DFT results

O interstitial in amorphous In-Ga-O (In:Ga = 1:5), at a site where it rests at charge 0 as a peroxide ion, with O bonded to Ga at 1.95 Å, Ga at 1.98 Å, and O bonded to Ga at 1.92 Å, In at 2.58 Å, Fermi level at the conduction band minimum, against ½O2 / HISS (remark: a learned potential made the glass; not checked against measurements, and a related check on crystals missed; a single hole may be bound too weakly; one site in one model) / formation energy in charge state -1 -0.70 eV
beta-gallium(III) oxide, niobium-for-gallium substitution (Nb_Ga), charge +2, on the Ga site with 6 O at 1.94 to 2.07 Å, atom: O with 1 Nb at 1.90 Å and 2 Ga at 1.91 to 2.09 Å, 1.9 Å from the defect / PBEsol ΔSCF on r2SCAN geometries (remark: such values missed their lab check) / O 1s BE shift referenced to the same crystallographic site in the pristine host 1.41 eV / O 1s XPS chemical shift vs. the mean of all oxygen sites in the defect-free crystal 1.19 eV
SiCl2F* → SiClF* + Cl* on the Ni/Si-terminated NiSi(010) surface (lattice parameters b < a < c) / rev-vdW-DF2 (remark: not checked against measurements) / reaction energy with each species adsorbed separately -0.65 eV
gas-phase dissociative electron attachment e⁻ + BCl2(dmae) → BCl(dmae) + Cl⁻, dmae: 2-dimethylaminoethoxo / ωB97M-V//ωB97X-D3(BJ) (remark: not checked against measurements) / thermochemical threshold at 0 K 1.68 eV
BH3 adsorbed on the Ru(10-15) surface / rev-vdW-DF2 / shortest B–Ru bond length between adsorbate and surface 2.17 Å / shortest H–Ru bond length between adsorbate and surface 1.85 Å / maximum B–H bond distance in the adsorbate 1.43 Å
cubic zirconium nitride, oxygen interstitial defect (O_i), lowest-energy structure on the migration pathway / RPBE (remark: not checked against measurements) / principal value of the isotropic elastic dipole tensor, P (positive = expansive) 17.4 eV
amorphous phase of In-Ga-Zn-O with 1:1:2 cation stoichiometry, O atom (neighbours Ga at 1.84 Å (which has 4 O), Ga at 1.89 Å (5 O), Zn at 1.92 Å (5 O)), defect-free quenched configuration #2, spectral broadening 1 eV, measured ZnO peak used as the energy calibration standard / r2SCAN with a full core hole (remark: such values missed their lab check; a learned potential made the glass) / oxygen K-edge photoabsorption onset (defined by σ reaching 0.25 Mb) 532.68 eV / center of mass of the O K-edge XAS spectrum between 528 and 548 eV 538.94 eV / photon energy of the 1st of 3 absorption maxima at the oxygen K edge 534.7 eV / O K-edge absorption peak energy (2nd of 3 peaks) 538.6 eV / photon energy at the 3rd of 3 O K-edge absorption maxima 544.1 eV
α-cristobalite-type SiO2(101) with a surface NH2 concentration of 4.9 × 10¹⁸ m⁻², surface N atom (bonded to H and Si, and to Hf of the adsorbate; accepting an H bond from N; level with the adsorbate-free surface's top heavy atom) beside the adsorbed product of the step N-H* + Hf(NEtMe)4 → N-Hf(NEtMe)3* + HNEtMe, coverage = 0.61/nm2 / HSE06 ΔSCF on r2SCAN+rVV10 geometries (remark: its lab check passed, but had no case like this; one of several forms of this termination; the surface is metastable, as it has a lower form; the product may have lower forms) / N 1s core ionization energy (relative to the vacuum level of the surface with no adsorbate, calibrated using one experimental peak) 401.30 eV
α-aluminum(III) oxide, Bi atom occupying an Al lattice site, neutral, 1e20 defects/cm³, averaged over directions / PBEsol (partly with r2SCAN force constants) + T-matrix and Boltzmann transport (remark: the same calculation in r2SCAN missed its lab check; may not be converged in the phonon mesh) / relative decrease in lattice thermal conductivity κ_L at 300 K 37 % / additional thermal resistivity at 300 K 16 m K/kW
substitutional Sn at the Al site 2.7 Å below the Al-terminated γ-TiAl(110) surface, Miller indices refer to the four-atom cell / r2SCAN+rVV10 on rescaled rev-vdW-DF2 geometries (remark: the same calculation in rev-vdW-DF2 missed its lab check on pure metals; the slab may have a lower magnetic state) / substitution energy referenced to solid α-Sn and solid Al 0.25 eV / segregation energy ΔE_seg referenced to a like site 5.5 Å beneath the surface (negative values favour this site) 0.03 eV
3C-silicon carbide, boron-for-carbon substitution neighboring a boron-for-silicon substitution (B_C–B_Si), ground-state configuration in each charge state / HSE06 hybrid DFT (remark: it may have changed its form; not checked against measurements) / change in defect formation energy at -1% strain under uniaxial stress along [110] for charge state +1, most favorable orientation, Fermi level at the VBM 7 meV
gas-phase reaction Ti(iBu)Cl3 → TiCl3 + iBu / r2SCAN-D4//PBE0-D3(BJ) / bond dissociation enthalpy at 298 K 214.7 kJ/mol
BN in F-43m, C on B's site next to interstitial H, in its lowest form at each charge / r2SCAN meta-GGA (remark: not checked against measurements) / minimum principal component of the elastic dipole tensor for q = 0 (positive = expansive) -0.8 eV / middle principal value of the elastic dipole tensor P_ij at q = 0 (positive = expands the crystal) -0.8 eV / elastic dipole tensor, max. principal value (q = 0, > 0 for expansion) 37.6 eV
F dopant at the O site of amorphous In-Zn-O with cation ratio In:Zn = 1:2, at an O position whose bonds to In were 2.11, 2.13, 2.26 and 2.32 Å long before the defect was created / HSE06 hybrid DFT (remark: a learned potential made the glass; not checked against measurements; one site in one model; includes a lasting rearrangement of the glass) / energy change on filling the oxygen vacancy from ½F2 (charge 0 before and +1 after, Fermi level at the conduction band edge, negative if favourable) -4.10 eV / energy change on filling the oxygen vacancy from ½F2 (charge +2 before and +1 after, Fermi level at the conduction band edge, negative if favourable) -4.45 eV
amorphous In-Ga oxide (In:Ga = 3:1), O atom (bonded to 3 In and 1 Ga; 2.98 Å from the defect) at an O vacancy (charge +2; the missing O was bonded to 1 In and 2 Ga; nearest metals Ga at 2.0 Å, Ga at 2.1 Å, In at 2.2 Å, Ga at 3.2 Å and In at 3.2 Å) / LAK on r2SCAN geometries (remark: such values missed their lab check; a learned potential made the glass) / ¹⁷O QCC (C_Q) 2.54 MHz
the gas-phase reaction [InMe2Et]2 → 2 InMe2Et / ωB97M-V//PBE0-D3(BJ) / ΔH_diss(298 K) 43.1 kJ/mol / Gibbs free energy change of the reaction at 298 K and 1 bar -26 kJ/mol / Gibbs free energy change of the reaction at 500 K and 1 bar -73 kJ/mol / Gibbs free energy change of the reaction at 700 K and 1 bar -119 kJ/mol
ZrSi2 (zirconium disilicide) in Cmcm, No. 63, off-center F_Si, Si (4c), 1NN: Si, 2.39 Å / DFT (PBEsol) (remark: not checked against measurements) / ΔE_f relative to the most stable F site (Zr-rich limit set by E_f = 0 for a native defect) 0.00 eV / ΔE_f relative to the most stable F site (Si-rich limit set by E_f = 0 for a native defect) 1.34 eV / formation energy relative to the most stable F site, at the midpoint of the chemical potential range 0.00 eV
Si (silicon) in Fd-3m, No. 227, ordered alloy with C substituting for 1 of 32 Si atoms, electrically neutral I-43m cell of Si31C, tensile test along [111], fully relaxed apart from the imposed strain / DFT (PBEsol) (remark: past the peak, where the crystal may have given way) / true stress σ at a tensile strain of 14.7% 16.5 GPa
CuAl2 in I4/mcm, free-standing 1.87 nm thick (101) film, 30 atomic layers, both faces Al-terminated and cut 0.34 Å above the next Cu layer / PBEsol on rescaled r2SCAN geometries (remark: not checked against measurements) / excess energy with respect to bulk at 0 K 0.128 eV atom⁻¹ / excess energy normalized by the nominal surface area at 0 K 1.33 J m-2
a-InGaZnO4 cooled at a rate of 270 × 10¹² K/s, O atom (bonded to 3 In and 2 Zn; 2.92 Å from the defect) at an O vacancy holding one H (charge +1; as H on metal; the missing O was bonded to 2 In and 2 Zn; nearest metals Zn at 2.0 Å, Zn at 2.0 Å, In at 2.1 Å, Zn at 3.2 Å and Ga at 3.3 Å) / HSE06 on r2SCAN geometries (remark: such values missed their lab check; a learned potential made the glass; includes a lasting rearrangement of the glass) / ¹⁷O QCC (C_Q) -1.30 MHz
Al(Me-amd)I2 adsorbed on Al/Ni-terminated NiAl(110), Me-amd: N,N'-dimethylacetamidinate / r2SCAN+rVV10//rev-vdW-DF2 (remark: the same calculation in rev-vdW-DF2 missed its lab check; some starts fell apart, so it may be short-lived) / energy of adsorption (negative = exothermic) -1.91 eV / formation energy with Al(s), CH4(g), NH3(g), HI(g) and H2(g) as reference species -0.29 eV
gas-phase reaction TeMe(SH) → TeMe + SH / ωB97M-V//PBE0-D3(BJ) (remark: not checked against measurements; spin-orbit coupling is treated only roughly) / bond dissociation enthalpy at 298 K 215.6 kJ/mol / Gibbs free energy change of the reaction at 298 K and 1 bar 177 kJ/mol / Gibbs free energy change of the reaction at 500 K and 1 bar 150 kJ/mol / Gibbs free energy change of the reaction at 700 K and 1 bar 123 kJ/mol
gaseous MoOClBr⁺, doublet, cation of: bromochlorooxomolybdenum / ωB97X-D3(BJ) / Mo Hirshfeld charge 1.00 e / O Hirshfeld charge -0.15 e / Cl Hirshfeld charge 0.04 e / Br Hirshfeld charge 0.12 e / spin population (Hirshfeld) of the molybdenum atom 0.91 / spin population (Hirshfeld) of the oxygen atom -0.03
LaPd5 in P6/mmm, No. 191, r2SCAN-optimized geometry / r2SCAN + Boltzmann transport with a constant mean free path (remark: this method missed its lab check) / ordinary low-field Hall coefficient R_H for B ∥ a at 295 K (negative for electrons) 2.39 ×10⁻¹⁰ m³/C / ordinary part of the weak-field Hall coefficient at 295 K for H//c (R_H < 0 if electron-like) 3.36 ×10⁻¹⁰ m³/C / orientationally averaged weak-field ordinary Hall coefficient at 295 K 2.72 ×10⁻¹⁰ m³/C
surface reaction MoF6_ads → MoF5_ads + F_ads on Mo(110) with 10.7 × 10¹⁴ cm⁻² of preadsorbed H, A = 1.12 nm² / harmonic transition-state theory on optB88-vdW//rev-vdW-DF2 (remark: the same calculation in rev-vdW-DF2 missed its lab check on clean surfaces' barriers; the barrier may be too low, as DFT didn't follow the whole path; no saddle was found on the path; may be too fast, as any rise to the separated fragments isn't counted) / log10 γ (reaction probability per gas-phase collision with the surface, no blocking by the layer, 300 °C) 0.0
Ge (germanium), substitutional hydrogen dopant (H_Ge), 1E20 defects/cm3 of charge -3, H shifted off its lattice site (interstitial-like, adjacent vacancy), phonon scattering by carriers not included / PBEsol (partly with r2SCAN force constants) + T-matrix and Boltzmann transport (remark: the same calculation in r2SCAN missed its lab check on dopants that give free carriers; rough, as its electronic state depends on the k-points; the host's gap nearly or wholly closes in this functional; rough, as an atom is too loosely held to be harmonic; sensitive to a small gap between the defect's levels) / avg. phonon-defect scattering rate (ΔIFC only, f = 0.5 THz) 230 ns⁻¹ / avg. phonon-defect scattering rate (ΔIFC only, f = 1 THz) 16 ns⁻¹ / avg. phonon-defect scattering rate (ΔIFC only, f = 1.5 THz) 160 ns⁻¹ / avg. phonon-defect scattering rate (ΔIFC only, f = 2 THz) 98 ns⁻¹ / avg. phonon-defect scattering rate (ΔIFC only, f = 3 THz) 81 ns⁻¹ / avg. phonon-defect scattering rate (ΔIFC only, f = 4 THz) 140 ns⁻¹
Ir in Fm-3m, in tension along [110], other stresses relaxed / r2SCAN meta-GGA / length of the most stretched Ir–Ir bond at 0% tensile strain 2.718 Å / length of the most stretched Ir–Ir bond at 1% tensile strain 2.745 Å / length of the most stretched Ir–Ir bond at 2.5% tensile strain 2.786 Å / length of the most stretched Ir–Ir bond at 5% tensile strain 2.854 Å / length of the most stretched Ir–Ir bond at 7.5% tensile strain 2.922 Å
clean β-Si3N4(0001) slab, F atom (bonded to Si of the surface) of reacted HF (split into F (on Si) and H (on N)), coverage = 0.67/nm2 / PBEsol ΔSCF on r2SCAN+rVV10 geometries (remark: not checked against measurements; the surface is metastable, as it has a lower form; other products may be lower) / F 1s BE shift (reference: F attached to H in HF vapor) -2.69 eV
reaction Hacac* → acac* + H* on Al/Rh-terminated RhAl(110), Hacac: acetylacetone (enol), acac: acetylacetonate / RPBE//rev-vdW-DF2 (remark: the reactant is unbound in this method, so this means little) / activation barrier relative to the adsorbed reactant 0.42 eV
BF3 on hydroxylated hexagonal La2O3(0001) at 10.0 OH nm⁻², molecular adsorbate, areal density 0.83 nm⁻² / RPBE-D3//r2SCAN+rVV10 (remark: not checked against measurements; one of several forms of this termination; the surface is metastable, as it has a lower form) / adsorption energy, defined as E(adsorbate/surface) − E(surface) − E(free adsorbate) -1.99 eV
2H-tungsten disulfide in P63/mmc, No. 194, sulfur vacancy defect neighboring a sulfur vacancy defect (Vac_S–Vac_S), 2H polytype, at the measured lattice, charge 0, atom: S with 3 W at 2.39 to 2.44 Å, 3.0 Å from the defect / r2SCAN ΔSCF (remark: such values missed their lab check, which had only other elements) / S 2p BE shift vs. pristine crystal 0.07 eV / initial-state contribution to the S 2p core-level shift relative to the perfect crystal 0.11 eV / final-state contribution to the S 2p core-level shift relative to the perfect crystal -0.04 eV
the gas-phase dissociative electron attachment e⁻ + TiCl3(acac) → TiCl3 + acac⁻, acac: acetylacetonato / PBE0-D3(BJ)//ωB97X-D3(BJ) (remark: not checked against measurements) / thermochemical threshold at 0 K 1.06 eV